DFT results

hybrid DFT (HSE06) predicts that SrHf(BO3)2 in R-3 has an atomic volume of 12.2 A^3/atom.

r2SCAN+rVV10 gives La4YAu2Bi in C2/m (remark: the magnetic order is undecided) a magnetic moment per atom of 0.00 μB per atom.

DFT (r2SCAN) predicts that Ca3Cu2Ga9 in Immm has a density of 5.73 g/cm3, an energy relative to the most stable decomposition products of 19 meV/atom, a cohesive energy of the solid of 3.26 eV per atom and a density of states at the Fermi level of 0.20 per eV per atom.

r2SCAN+rVV10 gives Bi6Zr9Te16 in P-1 an atomic volume of 32.3 A^3/atom.

DFT (r2SCAN) gives the (111) surface of NiSi2 in Fm-3m (remark: on (111), nearest to Si) a ΔE‡_diss from H2S(g) (r²SCAN) of 0.12 eV, an energy barrier for H2S dissociation from the molecularly adsorbed state (r²SCAN) of 0.22 eV and an ETS for H2S dissociation in r2SCAN of 0.12 eV.

r2SCAN+rVV10 gives SrCuP in P6_3/mmc a G-modulus of 54 GPa and an E of 130 GPa.

r2SCAN+rVV10 gives a Va(S)^{×} center in Ca3Cd2As2S2 in R-3m (S-rich limit) a ΔEf of 5.35 eV.

hybrid DFT (HSE06) predicts that lithium metathioborate in I-42d has a calculated electronic band gap of 3.38 eV.

r2SCANh gives Zn14AuInS16 in I-42m a bandgap calculated with spin–orbit coupling (SOC) of 2.17 eV, a density of 4.49 g/cm3 and an energy relative to the most stable decomposition products of 35 meV/atom.

DFT (r2SCAN) gives Li2IrB2 in P4/mbm a magnetic moment per atom of 0.00 μB per atom.

DFT (r2SCAN) predicts that the ordered LiMg0.3Zn0.7N (010) surface in Pmn2_1 has an E_surf of 1.20 J m-2.

DFT (r2SCAN) gives TaW7C8 in P-6m2 a formation enthalpy of -0.19 eV per atom.

r2SCAN+rVV10 predicts that RbZr2OTe2 in P-3m1 has a G-modulus of 25 GPa and an E of 66 GPa.

hybrid DFT (HSE06) gives Ca7MgMn15BeP16 in P1 (carriers: electrons) (remark: without spin-orbit coupling) a HSE06 minimum same-k energy spacing from the lowest conduction band to the next near the conduction band minimum (up to 5 eV) of 0.12 eV.

DFT (r2SCAN) gives a Va(Bi)^{×} center in Y5Ag2Bi in I4/mcm a vacancy-induced Δμ_tot of 0.00 μ_B.

DFT (r2SCAN) predicts that TiTa4N5 in R-3m has a magnetic moment per atom of 0.00 μB per atom.